First-principles data

Compound & Symmetry & Case & Theory & Result & observed \\
\hline
hexagonal YPO$_4$ & P6$_2$22, #180 & - & r2SCAN & volumetric mass density 3.58 g cm⁻³; formation energy ΔE$_{cp}$ relative to the most competing phases 50 meV per atom; E$_{coh}$ per atom 6.40 eV atom⁻¹ & YPO4 (xenotime (zircon type), I41/amd): density = 4.307 g/cm³ (299 K, X-ray diffraction) \\
Ag$_2$CdSiSeS$_3$ & Cm, #8 & (001) surface & r2SCAN & γ$_{surf}$ 0.32 J/m2 & - \\
wurtzite-derived Mg2SbN3 & Cmc21 & - & r2SCAN & average volume per atom 13.5 A^3/atom & - \\
Y$_4$ZrSi & Cmcm, #63 & - & r2SCAN & formation energy per atom -0.25 eV atom⁻¹ & - \\
SrCeBiAuO6 & P2/m & - & r2SCAN & volumetric mass density 8.17 g cm⁻³; E$_{coh}$ per atom 4.97 eV atom⁻¹ & - \\
V2O(PO4) & I41/amd & - & r²SCAN+U & formation energy per atom -2.52 eV atom⁻¹ & - \\
Mg$_3$MnCoNi & F-43m, #216 & (111) surface & r2SCAN & γ$_{surf}$ 1.18 J/m2 & - \\
Mn$_2$NCl & Pna2$_1$, #33 & - & r²SCAN+U+rVV10 & magnetic moment per atom 0.00 μB/atom & - \\
Mn$_3$Ni$_8$Al$_5$ & Pm-3m, #221 & - & r2SCAN & volumetric mass density 6.70 g cm⁻³; formation energy ΔE$_{cp}$ relative to the most competing phases 15 meV per atom; E$_{coh}$ per atom 4.59 eV atom⁻¹; N(E$_F$) 0.62 per eV per atom & - \\
NiWSiO$_6$ & P-1, #2 & - & r²SCAN+U & theoretical band-gap energy 3.04 eV & - \\
FePdTe2 & Pc & - & r2SCAN & magnetic moment per atom 0.00 μB/atom & - \\
Li$_6$BeI$_8$ & Fm-3m, #225 & (110) surface & r2SCAN & γ$_{surf}$ 0.04 J/m2 & - \\